Simulation summary

[PBEsol] interfacial diffusion of Cl along the N-terminated Cu(111)–TiN(111) coincidence boundary, 4:3 lattice match, 30° rotation, strains of -2.4% and -2.4% in TiN (remark: the same calculation in r2SCAN missed its lab check; an idealized interface): activation enthalpy of diffusion in the [-101] direction, including any defect formation enthalpy = 0.69 eV, activation enthalpy of diffusion in the [1-21] direction, including any defect formation enthalpy = 0.69 eV, activation energy difference relative to bulk diffusion, along the easiest direction = -0.90 eV, segregation-corrected activation energy difference, Qgb + E_seg − Q_bulk (easiest direction) = -1.21 eV
[RPBE] O diffusion along the Σ9 (114)[1-10] STGB in fcc Rh (remark: the same calculation in r2SCAN missed its lab check): activation enthalpy of diffusion in the [1-10] direction, including any defect formation enthalpy = 0.89 eV, activation enthalpy of diffusion in the [22-1] direction, including any defect formation enthalpy = 1.68 eV, activation energy difference relative to bulk diffusion, along the easiest direction = -0.44 eV, segregation-corrected activation energy difference, Qgb + E_seg − Q_bulk (easiest direction) = -1.57 eV
[r2SCAN] Mo self-diffusion along the coincidence interface of Mo(110) with bcc Ta(110), domain matching at 9:8 surface unit cells, 19.5° twist, Ta carrying strains of 1.1% and 1.1% (remark: this method missed its lab check; an idealized interface; metastable, as the host can rebuild around the defect; an atom of the conductor has entered the other material): activation enthalpy of diffusion in the [-111] direction, including any defect formation enthalpy = 4.75 eV, activation enthalpy of diffusion in the [1-12] direction, including any defect formation enthalpy = 4.75 eV
[r2SCAN] Cu diffusion in fcc Al (bulk) (remark: this method missed its lab check): activation energy for diffusion (including any defect formation energy) = 1.39 eV
[RPBE] Au self-diffusion along the Σ11 (113)[1-10] symmetric tilt grain boundary in fcc Au (remark: the same calculation in r2SCAN missed its lab check): activation enthalpy of diffusion in the [1-10] direction, including any defect formation enthalpy = 0.46 eV, activation enthalpy of diffusion in the [33-2] direction, including any defect formation enthalpy = 0.71 eV
[RPBE+D4] self-diffusion in bulk Mo (remark: the same calculation in r2SCAN missed its lab check; its dispersion energy is unsure): activation energy for diffusion (including any defect formation energy) = 4.55 eV
[r2SCAN] Si diffusion along the Σ9 (221)[1-10] STGB in fcc Cu (remark: this method missed its lab check): activation enthalpy of diffusion in the [1-10] direction, including any defect formation enthalpy = 1.13 eV, activation enthalpy of diffusion in the [11-4] direction, including any defect formation enthalpy = 1.39 eV, activation energy difference relative to bulk diffusion, along the easiest direction = -0.68 eV, segregation-corrected activation energy difference, Qgb + E_seg − Q_bulk (easiest direction) = -0.90 eV
[RPBE] Cu self-diffusion along the coincidence interface of Cu(111) with Si-terminated 3C-SiC(111), matched at 13:9 surface cells, rotated by 13.9°, SiC strained by -1.4% and -1.4% (remark: the same calculation in r2SCAN missed its lab check; an idealized interface): activation enthalpy of diffusion in the [-101] direction, including any defect formation enthalpy = 1.41 eV, activation enthalpy of diffusion in the [1-21] direction, including any defect formation enthalpy = 1.41 eV, activation energy difference relative to bulk diffusion, along the easiest direction = -0.28 eV
[RPBE] S grain-boundary diffusion in fcc Ag along the Σ5 (310)[001] symmetric tilt boundary (remark: the same calculation in r2SCAN missed its lab check): activation enthalpy of diffusion in the [001] direction, including any defect formation enthalpy = 0.36 eV
[RPBE] Rh self-diffusion along the coincidence interface of Rh(111) with Ta-terminated WC-type TaN(0001), 16:13 lattice match, 13.9° rotation, strains of 1.5% and 1.5% in TaN (remark: the same calculation in r2SCAN missed its lab check; an idealized interface): activation enthalpy of diffusion in the [-101] direction, including any defect formation enthalpy = 2.51 eV, activation enthalpy of diffusion in the [1-21] direction, including any defect formation enthalpy = 2.51 eV, activation energy difference relative to bulk diffusion, along the easiest direction = -0.93 eV
[r2SCAN] Ir self-diffusion along the coincidence interface of Ir(111) with N-terminated wurtzite AlN(000-1), 4:3 lattice match, 30° rotation, strains of 1% and 1% in AlN (remark: this method missed its lab check; an idealized interface): activation enthalpy of diffusion in the [-101] direction, including any defect formation enthalpy = 2.93 eV, activation enthalpy of diffusion in the [1-21] direction, including any defect formation enthalpy = 2.93 eV, activation energy difference relative to bulk diffusion, along the easiest direction = -1.39 eV
[RPBE] Ir self-diffusion along the Σ3 (111)[1-10] symmetric tilt grain boundary in fcc Ir (remark: the same calculation in r2SCAN missed its lab check): activation enthalpy of diffusion in the [1-10] direction, including any defect formation enthalpy = 3.39 eV, activation enthalpy of diffusion in the [11-2] direction, including any defect formation enthalpy = 3.39 eV, activation energy difference relative to bulk diffusion, along the easiest direction = -0.68 eV
[RPBE] Al diffusion along the coincidence interface of Cu(111) with β-Si3N4(0001), 9:1 lattice match, 0° rotation, strains of -0.3% and -0.3% in Si3N4 (remark: the same calculation in r2SCAN missed its lab check; an idealized interface): activation enthalpy of diffusion in the [-101] direction, including any defect formation enthalpy = 1.72 eV, activation enthalpy of diffusion in the [1-21] direction, including any defect formation enthalpy = 1.72 eV, activation energy difference relative to bulk diffusion, along the easiest direction = 0.09 eV, segregation-corrected activation energy difference, Qgb + E_seg − Q_bulk (easiest direction) = -0.26 eV
[RPBE] diffusion of C along the Σ3 (111) symmetric tilt grain boundary with a [1-10] tilt axis in bcc Nb (remark: the same calculation in r2SCAN missed its lab check; a lower structure of the clean boundary exists): activation enthalpy of diffusion in the [1-10] direction, including any defect formation enthalpy = 1.27 eV, activation enthalpy of diffusion in the [11-2] direction, including any defect formation enthalpy = 1.31 eV, activation energy difference relative to bulk diffusion, along the easiest direction = -0.08 eV, segregation-corrected activation energy difference, Qgb + E_seg − Q_bulk (easiest direction) = -0.56 eV
[PBEsol] Mo self-diffusion along the coincidence interface of Mo(110) with N-terminated wurtzite AlN(000-1), 6:5 lattice match, 19.5° rotation, strains of 1.4% and -0.6% in AlN (remark: the same calculation in r2SCAN missed its lab check; an idealized interface): activation enthalpy of diffusion in the [-111] direction, including any defect formation enthalpy = 2.32 eV, activation enthalpy of diffusion in the [1-12] direction, including any defect formation enthalpy = 2.32 eV, activation energy difference relative to bulk diffusion, along the easiest direction = -1.90 eV
[RPBE] boundary diffusion of C in hcp Ru along the (10-12)[1-210] symmetric tilt boundary (remark: the same calculation in r2SCAN missed its lab check): activation enthalpy of diffusion in the [1-210] direction, including any defect formation enthalpy = 0.77 eV, activation enthalpy of diffusion in the [10-1-1] direction, including any defect formation enthalpy = 1.94 eV, activation energy difference relative to bulk diffusion, along the easiest direction = -0.63 eV, segregation-corrected activation energy difference, Qgb + E_seg − Q_bulk (easiest direction) = -1.33 eV
[RPBE] Al diffusion along the coincidence interface of Cu(111) with Ta-terminated WC-type TaN(0001), 4:3 lattice match, 30° rotation, strains of -0.6% and -0.6% in TaN (remark: the same calculation in r2SCAN missed its lab check; an idealized interface): activation enthalpy of diffusion in the [-101] direction, including any defect formation enthalpy = 0.88 eV, activation enthalpy of diffusion in the [1-21] direction, including any defect formation enthalpy = 0.88 eV
[RPBE] C diffusion along the coincidence interface of Rh(111) with Al-terminated α-Al2O3(0001), 3:1 lattice match, 30° rotation, strains of -2.2% and -2.2% in Al2O3 (remark: the same calculation in r2SCAN missed its lab check; an idealized interface; the cell's two interfaces act on each other across the thin layer): activation enthalpy of diffusion in the [-101] direction, including any defect formation enthalpy = 1.22 eV, activation enthalpy of diffusion in the [1-21] direction, including any defect formation enthalpy = 1.22 eV, activation energy difference relative to bulk diffusion, along the easiest direction = -0.32 eV, segregation-corrected activation energy difference, Qgb + E_seg − Q_bulk (easiest direction) = -0.19 eV
[PBEsol] Ir self-diffusion along the coincidence interface of Ir(111) with Si-terminated 3C-SiC(111), 4:3 lattice match, 30° rotation, strains of 1.9% and 1.9% in SiC (remark: the same calculation in r2SCAN missed its lab check; an idealized interface): activation enthalpy of diffusion in the [-101] direction, including any defect formation enthalpy = 3.97 eV, activation enthalpy of diffusion in the [1-21] direction, including any defect formation enthalpy = 3.97 eV, activation energy difference relative to bulk diffusion, along the easiest direction = -0.73 eV
[RPBE] Ti diffusion along the Σ9 (114)[1-10] symmetric tilt grain boundary in bcc W (remark: the same calculation in r2SCAN missed its lab check): activation enthalpy of diffusion in the [1-10] direction, including any defect formation enthalpy = 3.03 eV, activation enthalpy of diffusion in the [22-1] direction, including any defect formation enthalpy = 3.87 eV, activation energy difference relative to bulk diffusion, along the easiest direction = -1.94 eV, segregation-corrected activation energy difference, Qgb + E_seg − Q_bulk (easiest direction) = -2.39 eV
[RPBE] interfacial diffusion of H along the N-terminated Rh(111)–TiN(111) coincidence boundary, 16:13 lattice match, 13.9° rotation, strains of -0.4% and -0.4% in TiN (remark: the same calculation in r2SCAN missed its lab check; an idealized interface): activation enthalpy of diffusion in the [-101] direction, including any defect formation enthalpy = 0.33 eV, activation enthalpy of diffusion in the [1-21] direction, including any defect formation enthalpy = 0.33 eV, activation energy difference relative to bulk diffusion, along the easiest direction = -0.04 eV, segregation-corrected activation energy difference, Qgb + E_seg − Q_bulk (easiest direction) = -0.08 eV
[RPBE] O diffusion along the coherent interface of Rh(111) with Ru(0001), domain matching at 1:1 surface unit cells, 0° twist, Ru carrying strains of -0.6% and -0.6% (remark: the same calculation in r2SCAN missed its lab check; an idealized interface): activation enthalpy of diffusion in the [-101] direction, including any defect formation enthalpy = 1.41 eV, activation enthalpy of diffusion in the [1-21] direction, including any defect formation enthalpy = 1.41 eV, activation energy difference relative to bulk diffusion, along the easiest direction = 0.08 eV, segregation-corrected activation energy difference, Qgb + E_seg − Q_bulk (easiest direction) = -0.22 eV
[r²SCAN+rVV10] Cu self-diffusion along the coincidence interface of Cu(111) with two sheets of graphene, commensurate 12:13 surface cells, θ = 16.1°, ε(graphene) = -1.5%, -1.5% (remark: the same calculation in r2SCAN missed its lab check; an idealized interface): activation enthalpy of diffusion in the [-101] direction, including any defect formation enthalpy = 1.03 eV, activation enthalpy of diffusion in the [1-21] direction, including any defect formation enthalpy = 1.03 eV, activation energy difference relative to bulk diffusion, along the easiest direction = -1.06 eV